Relaxed structures from a DFT study of the aqueous oxidation of the Ge-Ge bond of GeH2(GeH3)-GeH3 (a cluster model of germanium) by H2O2 with HF; 3 further explicit waters, its parts already together, one-step oxidation

They can include metastable forms and fragments. Learned potentials proposed many of the starting structures.

A reactant or product on its own (1 F, 9 H and 5 O atoms, singlet), relaxed in B3LYP-D4 in a continuum of water:
15
pbc="F F F"
F 1.615 -0.298 -0.695
O -0.641 -1.596 -1.387
O 0.312 1.561 -0.002
O -1.933 0.773 -0.995
O 0.854 0.271 2.396
O 1.86 -0.651 1.93
H 1.788 -0.58 0.938
H -0.587 -1.916 -2.301
H 0.25 -1.217 -1.192
H 0.32 1.365 0.966
H 0.946 0.742 -0.398
H -2.655 0.667 -0.356
H -0.63 1.341 -0.338
H 0.107 -0.316 2.62
H -1.606 -0.146 -1.186
